Calculated properties

## single Co adatom on Al(111) with Mg in a quarter of its top layer
r2SCAN+rVV10 results
remark: this method missed its lab check on metal adatoms; functionals disagree on its spin; the added element's arrangement is assumed; one such structure, met by chance
adsorption energy from the isolated gas-phase atom, surface-incorporated or rearranged configuration: -4.823 eV

## Fe_1 on clean GaN(10-10)
r2SCAN+rVV10 results
remark: this method missed its lab check on metal adatoms; a lower site may have been missed; one such structure, met by chance
adsorption energy from the isolated gas-phase atom, surface-incorporated or rearranged configuration: -3.817 eV